Calculated properties

At the binary-encounter-Bethe (BEB) theory on Hartree-Fock orbitals with an ωB97M-V threshold level, gaseous YH3 (name: yttrium trihydride) (remark: not checked against measurements; Hartree-Fock's electronic state may differ from DFT's) shows a 70 eV total electron ionisation (EI) cross-section of 6.79 Å², a 100 eV total electron ionisation (EI) cross-section of 6.23 Å², a 200 eV total electron ionisation (EI) cross-section of 4.58 Å², a 500 eV total electron ionisation (EI) cross-section of 2.56 Å² and a 1000 eV total electron ionisation (EI) cross-section of 1.52 Å².